DFT results

| crystal | space group | system | functional | remark | result | experiment |
|---|---|---|---|---|---|---|
| orthorhombic Ba2BiNbO6 | Amm2 | - | SevenNet-0 (machine-learned potential) | without LO-TO splitting | top optical phonon 739 cm-1 | - |
| BaHf3O6 | R32 | - | DFT (PBE) | - | calculated band gap 0.00 eV | - |
| cubic MoCoNi2 | F-43m | - | DFT (PBE) | - | density of states within about 0.2 eV of the Fermi level 1.173 states/eV per atom; mean Fermi velocity 1.793 10⁵ m/s; spin polarisation near the Fermi level 20.09 %; largest spin moment on one atom 0.848 μB | - |
| trigonal Mo2SSe3 | P3m1 | - | PBE+D3(BJ) | - | volume 19.1 Å³/atom | - |
| monoclinic Sr3CdFe2O6 | C2/m | -1.6% biaxial strain in the (100) plane | DFT (PBE) | - | volume 14.3 Å³/atom | - |
| hexagonal K3Sb | P63/mmc | - | HSE06@PBE | - | calculated band gap 0.98 eV | band gap = 1.1 eV (hexagonal, Na3As type, n-type) |
| rhombohedral LiSbTi2S6 | R3 | - | SevenNet-l3i5 (machine-learned potential) | - | elastic constant C44 13.84 GPa; Poisson's ratio (Hill average) 0.337; longitudinal speed of sound in a polycrystal 4.627 km/s; transverse speed of sound in a polycrystal 2.295 km/s; elastic Debye temperature 282.3 K | - |
| monoclinic Cs6ZnSnTe6 | Cm | - | r2SCAN meta-GGA | doubtful: it includes the strain energy of another functional's geometry | energy of formation -1.04 eV/atom | - |
| rhombohedral Ta3Mo3ZnGe | R3 | +1.6% uniaxial strain along [0001] | DFT (PBE) | - | lattice constant a 7.125 Å; lattice constant c 8.898 Å; density 12.34 g/cm³; mean distance to the nearest neighbour 2.588 Å; shortest distance from Mo to its first shell of neighbours 2.515 Å; longest distance from Mo to its first shell of neighbours 3.139 Å | - |
| monoclinic CaCo2Si4O12 | C2 | - | r2SCAN meta-GGA | - | mean distance from the Co site to its first shell of neighbours 2.009 Å | - |
| trigonal InBP2 | P-3m1 | on the lattice of ScBP2 | r2SCAN+rVV10 | - | density of states within about 0.2 eV of the Fermi level 0.332 states/eV per atom | - |
| tetragonal BaSrTi2O6 | I4mm | +3% uniaxial strain along [100] | DFT (PBEsol) | without LO-TO splitting | top optical phonon 774 cm-1 | - |